With PBEsol, we obtain for antipolar orthorhombic Pbca HfO2 with an indium cation fraction of 6.25% and a compensating oxygen-vacancy concentration of 1.56% of O sites (epitaxially strained to the (001) plane of the polar phase at -2% biaxial strain, in its own lowest-energy orientation, single Hf30In2O63 SQS) (remark: not checked against measurements) a pseudocubic short-axis length of 4.927 angstrom, an intermediate pseudocubic lattice parameter of 5.126 angstrom and a largest of the three pseudocubic cell lengths of 5.234 angstrom.
Calculations on La/Ta co-substituted Pca2₁ Hf0.5Zr0.5O2 (La on 6.25% of cation sites, Ta on 6.25% of cation sites) (epitaxially strained to the (001) plane of the polar phase at 0% biaxial strain, in its own lowest-energy orientation, single Hf14Zr14La2Ta2O64 SQS) with r2SCAN+rVV10 (remark: not checked against measurements) yield a pseudocubic short-axis length of 5.079 angstrom, an intermediate pseudocubic lattice parameter of 5.099 angstrom and a largest of the three pseudocubic cell lengths of 5.272 angstrom.
Calculations on an O atom (bonded to 1 In and 2 Ga at 1.81 to 2.08 Å) in amorphous In-Ga oxide (In:Ga = 1:5) (defect-free, quenched sample 8) with r2SCAN with semicore states (remark: such values missed their lab check; a learned potential made the glass) yield a C_Q (e²qQ/h) of ¹⁷O of 6.10 MHz.
With LAK on r2SCAN geometries, we obtain for an O atom (bonded to 4 Zn; 2.88 Å from the defect) at an O vacancy holding one H (charge -1; as H on metal; the missing O was bonded to 2 Ga and 2 Zn; nearest metals Ga at 1.1 Å, Ga at 1.7 Å, Zn at 2.3 Å, Zn at 2.4 Å and Zn at 3.5 Å) in amorphous Ga-Zn-O with Ga:Zn = 1:1 (remark: such values missed their lab check; a learned potential made the glass; metals trap two of the electrons; the sign means little, as η is near 1) a C_Q (e²qQ/h) of ¹⁷O of 2.71 MHz.
With r2SCAN+rVV10//rev-vdW-DF2, we obtain for the reaction MoH2Cp2* → MoH2(cyclo[CCHCHCHCH])(Cp)* + H* on Si-terminated tetragonal MoSi2(112) precovered with 4.8 I per nm² (supercell area of 1.65 nm²) (remark: the same calculation in rev-vdW-DF2 missed its lab check on clean surfaces' barriers; the surface itself rearranges; the layer rearranges into a higher form than its reference, and a lower one may exist) an activation energy (Ea) relative to the adsorbed reactant state of 0.95 eV and a ΔΔE_TS (covered − clean, each vs. gas phase) of 0.02 eV.
Calculations on an adsorbed Zn 6-mer on O-modified Mo(110) (2×1 adlayer, θ = 1/2, threefold-coordinated sites) (lowest-energy structure found, unreacted with the surface) with r2SCAN+rVV10 (remark: this method missed its lab check; a larger cell may hold a lower, longer shape; the flat form isn't level) yield an Eb/n relative to isolated adatoms (positive = attractive) of 0.28 eV, an energy to remove one atom from the cluster as an isolated adatom of 0.37 eV, an E_form per atom (vs. bulk metal) of 0.32 eV, a binding energy per atom relative to free atoms (positive = bound) of 1.37 eV and an energy cost of dividing into two surface-bound clusters with 3 and 3 atoms of 0.04 eV.
With RPBE//r2SCAN+rVV10, we obtain for the reaction O-H* + AlMeCl2 → O-AlCl2* + CH4 (first ligand exchange) on hydroxylated m-HfO2(-111) surface with 2.3 nm⁻² terminal and 2.3 nm⁻² bridging OH (cell area 1.31 nm²) (remark: not checked against measurements) an energy of adsorption of the unreacted species (exothermic taken as negative) of -1.31 eV, an energy of reaction ΔEr (reactants and products both separated) of -2.28 eV, a reaction energy ΔE at the best site sampled, with reactants and products at infinite separation of -2.75 eV, a relative energy of the adsorbed product state before desorption (separated reactants = 0) of -2.19 eV and a desorption energy E_des of the gaseous product of -0.09 eV.
With r2SCAN ΔSCF, we obtain for C at the Al position complexed with Zr at the Al position in α-Al2O3 (charge +2, atom: Zr with 6 O at 2.03 to 2.07 Å, part of the defect) (remark: such values missed their lab check, which had only other elements) a Zr 3d core-level shift with respect to Zr_Al in the +1 charge state of -0.42 eV, an initial-state component of the Zr 3d XPS chemical shift, referenced to zirconium substituting for aluminum in the +1 charge state of -0.50 eV and a final-state component of the Zr 3d CLS (vs. Zr_Al with q = +1) of 0.08 eV.
Calculations on a C atom (bonded to 3 H and Al; C-Al 1.96 Å) of intact adsorbed AlMe2Cl on α-quartz SiO2(10-10) with 7.6 vicinal ≡Si-OH per nm² (surface coverage 0.76 nm⁻²) with PBEsol ΔSCF on r2SCAN+rVV10 geometries (remark: not checked against measurements) yield a C 1s core-level shift with respect to C bound to 3 H and Al in gaseous dimethylaluminum chloride of -0.99 eV.
Calculations on the gas-phase reaction HfCl4 + Si(OH)3(Si(OH)3) → Hf(Si(OH)3)Cl3 + SiCl(OH)3 (second reactant: a molecular model of an oxygen vacancy, which is an Si-Si bond; surface modeled: silica) with ωB97M-V//ωB97X-D3(BJ) (remark: another of the model's groups binds in the highest saddle, which may lie too low) yield an Eckart tunnelling factor κ at 100 °C for the highest TS of 1, an Eckart tunnelling factor κ at 200 °C for the highest TS of 1, an Eckart tunnelling factor κ at 300 °C for the highest TS of 1 and an Eckart tunnelling factor κ at 400 °C for the highest TS of 1.
With r2SCAN ΔSCF on r2SCAN+rVV10 geometries, we obtain for a C atom (bonded to O and 2 C, and to Ta of the surface) of intact adsorbed acetylacetone (enol) on clean Ta(110) surface (surface coverage 0.81 nm⁻²) (remark: not checked against measurements) a core-level C 1s binding-energy shift (relative to C bonded to O and 2 C in gaseous Hacac, 1.31, 1.38 and 1.49 Å from its heavy neighbours, after adding the adsorbate-free surface's work function) of -2.46 eV, an initial-state part of the C 1s shift (relative to C bonded to O and 2 C in gaseous Hacac, 1.31, 1.38 and 1.49 Å from its heavy neighbours, after adding the adsorbate-free surface's work function) of 0.62 eV and a final-state (screening) part of the C 1s shift (relative to C bonded to O and 2 C in gaseous Hacac, 1.31, 1.38 and 1.49 Å from its heavy neighbours, after adding the adsorbate-free surface's work function) of -3.08 eV.
Calculations on the band of the antisymmetric Ru-C stretch of CH2 bonded to three Ru (mixed with the twist of CH2 bonded to three Ru; the higher in wavenumber of 2 such; one mode per cell) at the reacting site after the step Me* → CH2* + H* (earlier: Me is adsorbed alone) on clean Ru(0001) surface (1.0 nm² surface cell) with r2SCAN+rVV10 (remark: the product may have lower forms) yield an average length of the stretching bonds of 2.069 angstrom, a bond-parallel Cartesian force constant k∥ between the two bonded atoms of 6.9 eV/Å² and a contribution of the assigned motion to the band of 61 %.
With LAK ΔSCF on r2SCAN geometries, we obtain for an O atom (neighbours Zn at 1.92 Å (which has 4 O), In at 2.10 Å (5 O), In at 2.25 Å (7 O)) in amorphous In-Zn-O with In:Zn = 1:1 (quenched, defect-free, sample ID 7) (remark: not checked against measurements; a learned potential made the glass) an O 1s core-level binding energy shift relative to the O average in the defect-free film of -0.28 eV.
With HSE06, we obtain for Be at the Si position complexed with P at the C position in 4H-SiC [P63mc] (most favourable atomic arrangement for each defect charge) (remark: not checked against measurements) a lowest principal elastic dipole moment at charge 0 (positive sign: defect expands the lattice) of 4.8 eV, a middle principal value of the elastic dipole tensor Pij at q = 0 (positive = expands the crystal) of 14.1 eV and a largest principal value of the elastic dipole tensor in charge state 0 (positive for lattice expansion) of 14.7 eV.
Calculations on (La, V) co-doped monoclinic Hf0.5Zr0.5O2 (P21/c) with 9.38% La and 9.38% V on the cation sites (fully relaxed Hf13Zr13La3V3O64 supercell, one special quasi-random structure) with r2SCAN+rVV10 yield a lattice angle β of 97.4 ° and a volume per cation of 35.59 Å³.
Calculations on Al at the Sc position complexed with F at the O position in cubic Sc2O3 (most favourable atomic arrangement for each defect charge) with DD-r2SCAN (remark: not checked against measurements) yield a minimum principal component of the elastic dipole tensor, charge state -1, Fermi level at the valence band maximum (positive for expansion) of -7.1 eV, an intermediate principal component of the defect elastic dipole in charge state -1, Fermi energy at the valence-band maximum, positive for a defect that expands the host of -2.3 eV and a most positive principal value of the elastic dipole tensor for charge state -1, Fermi level pinned at the VBM (positive for an expansive defect) of -1.4 eV.